Calculated properties

## orthorhombic Mg$_3$MoN$_4$ (space group Pmn2$_1$, no. 31), molybdenum vacancy (V$_{Mo}$)
HSE06 hybrid DFT results
remark: further charges may be stable
(0/−) level relative to the valence band maximum: 3.48 eV
(0/−) level's depth below the conduction band minimum: 0.78 eV
(−/2−) level relative to the valence band maximum: 3.77 eV
(−/2−) level's depth below the conduction band minimum: 0.49 eV

## tetragonal AgCu$_2$NbSe$_4$ (space group P$\bar{4}$2m, no. 111), magnesium-for-copper substitution (Mg$_{Cu}$)
r²SCAN+rVV10 with HSE06 band edges results
(+/0) level relative to the valence band maximum: 1.38 eV
(+/0) level's depth below the conduction band minimum: 0.64 eV

## double perovskite Sr$_2$ScTaO$_6$ (space group P2$_1$/c, no. 14), nitrogen-for-oxygen substitution (N$_{O}$), atomic position 4e: 0.32, 0.23, 0.03
r²SCAN with HSE06 band edges results
remark: further charges may be stable
(3+/2+) level relative to the valence band maximum: 1.02 eV
(3+/2+) level's depth below the conduction band minimum: 4.07 eV
(2+/0) level relative to the valence band maximum: 1.65 eV
(2+/0) level's depth below the conduction band minimum: 3.45 eV
(0/−) level relative to the valence band maximum: 1.97 eV
(0/−) level's depth below the conduction band minimum: 3.13 eV

## 4H-SiC, phosphorus-for-carbon substitution neighboring the oxygen interstitial (P$_{C}$–O$_{i}$)
r2SCAN meta-GGA results
remark: P_C–O_i(+1) is lower with its parts further apart; at or just beyond a band edge in HSE06
(3+/+) level relative to the valence band maximum: -0.43 eV

## monoclinic BiSe$_2$ (space group C2/m, no. 12), arsenic-for-selenium substitution (As$_{Se}$), crystallographic site 4i, (x, y, z) = (0.39, 0, 0.93)
r²SCAN+rVV10 with HSE06 band edges results
(3+/−) level relative to the valence band maximum: 0.39 eV
(3+/−) level's depth below the conduction band minimum: 0.64 eV

## C28H16Cu2FeN12 (space group P-1), S on N's site, site 2i at 0.2 0.79 0.02
HSE06 hybrid DFT results
(+/0) level relative to the valence band maximum: 1.01 eV
(+/0) level's depth below the conduction band minimum: 1.71 eV

## antiperovskite Ca$_3$BiN, lanthanum-for-calcium substitution (La$_{Ca}$)
HSE06 hybrid DFT results
(+/0) level relative to the valence band maximum: 1.05 eV
(+/0) level's depth below the conduction band minimum: 0.00 eV

## orthorhombic ordered BaSe$_{0.25}$S$_{0.75}$ (space group Cmmm, no. 65), fluorine-for-selenium substitution (F$_{Se}$)
r²SCAN+rVV10 with HSE06 band edges results
remark: further charges may be stable
(+/0) level relative to the valence band maximum: 2.96 eV
(+/0) level's depth below the conduction band minimum: 0.04 eV

## trigonal BaPdTeO$_6$ (space group P312, no. 149), palladium vacancy (V$_{Pd}$)
r²SCAN with HSE06 band edges results
remark: further charges may be stable
(0/−) level relative to the valence band maximum: 1.93 eV
(0/−) level's depth below the conduction band minimum: 1.39 eV
(−/2−) level relative to the valence band maximum: 2.20 eV
(−/2−) level's depth below the conduction band minimum: 1.12 eV
(2−/3−) level relative to the valence band maximum: 2.76 eV
(2−/3−) level's depth below the conduction band minimum: 0.56 eV

## orthorhombic Mg$_2$GaPN$_4$ (space group Pmn2$_1$, no. 31), hydrogen interstitial (H$_{i}$)
DD-RSH-CAM results
(+/−) level relative to the valence band maximum: 3.42 eV
(+/−) level's depth below the conduction band minimum: 1.48 eV

## Gd2S3-type Y$_2$O$_3$, fluorine-for-oxygen substitution (F$_{O}$), on the 4c site with fractional coordinates (0.03, 0.25, 0.39)
DD-RSH-CAM results
(+/0) level relative to the valence band maximum: 5.37 eV
(+/0) level's depth below the conduction band minimum: 0.02 eV

## monoclinic TaOI$_2$ (space group C2/m, no. 12), chlorine-for-oxygen substitution (Cl$_{O}$)
DD-RSH-CAM results
(+/0) level relative to the valence band maximum: 1.64 eV
(+/0) level's depth below the conduction band minimum: 0.47 eV
(0/−) level relative to the valence band maximum: 1.99 eV
(0/−) level's depth below the conduction band minimum: 0.13 eV

## rhombohedral CaAl$_2$O(BO$_3$)$_2$ (space group R$\bar{3}$c, no. 167), lanthanum-for-calcium substitution (La$_{Ca}$)
HSE06 hybrid DFT results
(+/0) level relative to the valence band maximum: 5.83 eV
(+/0) level's depth below the conduction band minimum: 0.75 eV
(0/−) level relative to the valence band maximum: 6.14 eV
(0/−) level's depth below the conduction band minimum: 0.44 eV

## orthorhombic Sr$_2$ZnP$_2$ (space group Cmc2$_1$, no. 36), zinc antisite on the phosphorus site (Zn$_{P}$), Wyckoff position 4a (0, 0.17, 0.72)
r²SCAN+rVV10 with HSE06 band edges results
remark: further charges may be stable
(−/2−) level relative to the valence band maximum: 1.46 eV
(−/2−) level's depth below the conduction band minimum: 0.08 eV

## pyrochlore-type Sc$_2$Si$_2$O$_7$, oxygen vacancy (V$_{O}$), 48f site at (0.43, 0.12, 0.12)
HSE06 hybrid DFT results
remark: further charges may be stable
(2+/0) level relative to the valence band maximum: 4.13 eV
(2+/0) level's depth below the conduction band minimum: 1.54 eV

## rutile GeO2 (space group P42/mnm), N on O's site
r²SCAN with HSE06 band edges results
(+/0) level relative to the valence band maximum: 0.16 eV
(+/0) level's depth below the conduction band minimum: 3.58 eV
(0/−) level relative to the valence band maximum: 2.41 eV
(0/−) level's depth below the conduction band minimum: 1.33 eV

## rhombohedral Zn$_3$In$_2$Se$_6$ (space group R3, no. 146), hydrogen interstitial (H$_{i}$)
HSE06 hybrid DFT results
(+/−) level relative to the valence band maximum: 1.67 eV
(+/−) level's depth below the conduction band minimum: 0.22 eV

## HgBeSe2 (space group I-42d), Se on Hg's site
DD-RSH-CAM results
remark: further charges may be stable
(2+/+) level relative to the valence band maximum: 0.17 eV
(2+/+) level's depth below the conduction band minimum: 2.00 eV
(+/0) level relative to the valence band maximum: 0.56 eV
(+/0) level's depth below the conduction band minimum: 1.61 eV
(0/2−) level relative to the valence band maximum: 1.80 eV
(0/2−) level's depth below the conduction band minimum: 0.37 eV

## monoclinic Cs$_3$Al$_2$Sb$_3$ (space group P2$_1$/m, no. 11), tin-for-antimony substitution (Sn$_{Sb}$), atomic position 2e: 0.32, 0.25, 0.46
HSE06 hybrid DFT results
remark: further charges may be stable
(+/−) level relative to the valence band maximum: 0.50 eV
(+/−) level's depth below the conduction band minimum: 0.76 eV

## β-Ga2O3 (space group C2/m), F on O's site next to S on O's site
HSE06 hybrid DFT results
(3+/+) level relative to the valence band maximum: 1.25 eV
(3+/+) level's depth below the conduction band minimum: 2.94 eV

## wurtzite MgSe (space group P63mc), interstitial Se
HSE06 hybrid DFT results
(2+/+) level relative to the valence band maximum: 0.49 eV
(2+/+) level's depth below the conduction band minimum: 3.19 eV
(+/0) level relative to the valence band maximum: 0.61 eV
(+/0) level's depth below the conduction band minimum: 3.08 eV
(0/2−) level relative to the valence band maximum: 2.76 eV
(0/2−) level's depth below the conduction band minimum: 0.92 eV

## tetragonal BeCdGe$_2$P$_4$ (space group I$\bar{4}$, no. 82), lithium-for-beryllium substitution (Li$_{Be}$)
r²SCAN with HSE06 band edges results
(0/−) level relative to the valence band maximum: 0.04 eV
(0/−) level's depth below the conduction band minimum: 1.68 eV

## α-Al$_2$O$_3$ (space group R$\bar{3}$c, no. 167), calcium-for-aluminum substitution neighboring a zinc-for-aluminum substitution (Ca$_{Al}$–Zn$_{Al}$)
r2SCAN meta-GGA results
remark: the host may rearrange around Ca_Al–Zn_Al(+2); the host may rearrange around Ca_Al–Zn_Al(+1)
(2+/+) level relative to the valence band maximum: -0.22 eV

## Ba3Te2O9 (space group P63/mmc), C on O's site, site 6h at 0.86 0.71 0.25
r²SCAN with HSE06 band edges results
(2+/+) level relative to the valence band maximum: 3.27 eV
(2+/+) level's depth below the conduction band minimum: 1.23 eV